Calculations on ZrGe (space group Cmcm, No. 63) with r2SCAN yield a net magnetic moment μ of 0.00 μB per atom. Calculations on Cu3Ge (space group I4/mmm, No. 139) with PBEsol yield a net magnetic moment μ of 0.00 μB per atom. With HSE06, we obtain for TlYO3 (space group P-3c1, No. 165) a calculated energy gap of 2.21 eV. With r2SCAN, we obtain for Sc4S3 (space group Cmmm, No. 65) a V/N of 19.2 Å³ per atom. Calculations on LiIn3AlAs3Se2 (space group Imm2, No. 44) with r2SCAN+rVV10 yield a net magnetic moment μ of 0.00 μB per atom. With r2SCAN+rVV10, we obtain for Y2ZnAlSiAsO2 (space group R3m, No. 160) a bulk modulus K of 101 GPa. Calculations on TiTaO4 (space group P21/c) (u: 5.0, double counting: following, bands: r2scan, kelvin: 600, wavelength: 5000) with r2SCAN+DMFT at 600 K with U = 5 eV and no U on the anions yield a DMFT-calculated reflectivity R at λ = 5000 nm of 23 %, an α(5000 nm) from DMFT of 0.0 per μm, a threshold energy hν for an absorption coefficient of 5 per μm (insulator, DMFT) of 1.0 eV and a DMFT solar absorptance of an insulating film 200 nm thick of 57 %. With r2SCAN, we obtain for ZnSc5N6 (space group R3m, No. 160) a V/N of 11.5 Å³ per atom. With r2SCAN+rVV10, we obtain for Tl3SbS3 (space group R3m, No. 160) a V/N of 27.6 Å³ per atom. With r2SCAN, we obtain for Ga2WN4 (space group R-3) an E_f of -0.48 eV/atom. Calculations on the (011) face of (B2P3H12)(BF4) (space group P1, No. 1) with r2SCAN+rVV10 yield a surface formation energy of 0.14 J/m2. Calculations on the (100) face of Sc5As2Te4 (space group P2/m, No. 10) with r2SCAN yield a surface formation energy of 0.68 J/m2. As measured, PdP2 (C2/c) has a band gap of 0.65 eV. Calculations on PdP2 (space group Cmce, No. 64) with HSE06 yield a calculated energy gap of 0.00 eV. Calculations on PbBiMnO4 (space group P21/c, No. 14) with r2SCAN+U yield a bulk modulus K of 45 GPa. With r2SCAN, we obtain for the (10-11) surface of Ca3FeN3 (space group P63/m) a surface formation energy of 1.12 J/m2. With r2SCAN+DMFT at 600 K, we obtain for V6O13 (space group Fmmm) a sensitivity of the electrical resistivity to a factor-of-ten decrease in the assumed scattering rate of 26 % and a κ_e(600 K) from paramagnetic DMFT of 2.9 W/m-K. With r2SCAN, we obtain for BaCu2S4 (space group P42/mnm) a V/N of 22.0 Å³ per atom. Calculations on Ra2BaCoO4(O2) (space group P-1, No. 2) with r2SCAN+U yield a net magnetic moment μ of 0.00 μB per atom. Calculations on MnSiO3 (space group P21/c, No. 14) with r2SCAN+U (remark: without LO-TO splitting) yield a highest-frequency Γ mode without LO–TO splitting of 1102 1/cm. Calculations on VWO4 (space group P2/c, No. 13) with r2SCAN+U yield a D_calc of 7.40 g/cc. With r2SCAN, we obtain for the (210) surface of WO3 (space group Fd-3m) a surface formation energy of 0.57 J/m2. Calculations on the (11-26) face of AlCl3 (space group R-3c, No. 167) with r2SCAN yield an IP of 8.07 eV. Calculations on Y2ZnGaSiAsO2 (space group R3m) with HSE06 with spin-orbit coupling where it matters, over all directions yield an electron effective mass of 0.38 mₑ. With r2SCAN, we obtain for the (130) surface of TaB (space group Cmcm) a surface formation energy of 3.68 J/m2. With r2SCAN, we obtain for AuAlO2 (space group R-3m, No. 166) a mean linear thermal expansion coefficient at room temperature within the full quasi-harmonic approximation (r2SCAN) of 7.4 ppm/°C, a fraction of the positive contribution to thermal expansion canceled by modes with negative Grüneisen parameters at room temperature (r2SCAN) of 0.00 % and a κ_lat/α_linear (r2SCAN, 300 K) of 5.39 MW/m. With perturbation theory (r2SCAN), we obtain for BaSn7S8 (space group Cm) (temperature: 600, bands: hse06, carriers: holes, doping: 19) an ε_∞ (AMSET input) of 10.3. Calculations on AgSbO3 (space group F-43m, No. 216) (temperature: 300) with r2SCAN yield a max. principal κ_L (300 K, BTE, r2SCAN) of 1.57 W/m-K, a r2SCAN-BTE orientationally averaged lattice thermal conductivity at room temperature in the isotopically pure limit of 1.59 W/m-K, a r2SCAN BTE 4ph share of heat-carrying phonon scattering at room temperature of 21.0 %, a thermal-conductivity-weighted median phonon mean free path at room temperature from r2SCAN BTE calculations of 1.4 nm, a phononic thermal conductivity κ_ph parallel to the crystallographic a axis at room temperature from the BTE at the r2SCAN level of 1.57 W/m-K and a κ_lat,b (300 K, BTE, r2SCAN) of 1.57 W/m-K. With r2SCAN, we obtain for Zr5Si3O (space group P63/mcm, No. 193) a D_calc of 6.11 g/cc, a decomposition energy (negative if stable) of 7 meV per atom and an electronic DOS g(E_F) of 0.45 per eV per atom. With Boltzmann equation in PET-MAD, on a structure that the potential relaxed and DFT didn't, we obtain for MgSb2O6 (space group P42/mnm, No. 136) (temperature: 300) an average phonon thermal conductivity at room temperature from Boltzmann transport with an ML potential of 27.45 W/m-K, a κ_L along the highest-κ_L direction (BTE, MLIP, 300 K) of 30.04 W/m-K, a Boltzmann-transport lattice thermal conductivity κ_l along the poorest-conducting direction at room temperature from a machine-learned force field of 26.16 W/m-K, a κ_L,max/κ_L,min at room temperature (MLIP, BTE) of 1.15, an orientation-averaged phonon thermal conductivity at room temperature excluding phonon-isotope scattering (BTE with MLIP force constants) of 27.82 W/m-K and an average phonon linewidth as a percentage of frequency at room temperature from a BTE calculation with a machine learning potential (MLP) of 0.75 %. With r2SCANh, we obtain for BiSbB6O12 (space group P2) an electronic dielectric constant of 3.19, a minimum optical phonon frequency at q = 0 of 62 1/cm and a maximum zone-center phonon frequency with LO-TO splitting of 1549 1/cm. With r2SCAN+rVV10, harmonic, we obtain for SiSF8 (space group Cmm2, No. 35) (remark: relaxed again to a volume 12% smaller than its try's) a softest optical mode frequency at the Γ point (r2SCAN, negative for an unstable mode) of 12 1/cm, a r2SCAN frequency of the highest-lying Γ phonon before the LO-TO correction of 1012 1/cm, a DFT (r2SCAN) frequency of the lowest-lying period-doubling lattice mode (imaginary taken as negative) of -45 1/cm, a r²SCAN minimum phonon frequency (negative if imaginary, otherwise set to 0) of -46 1/cm and a highest lattice vibrational frequency from the r2SCAN meta-GGA of 1046 1/cm. With r2SCAN, we obtain for K2Al4SnTe8 (space group C2, No. 5) a bulk modulus K of 16 GPa.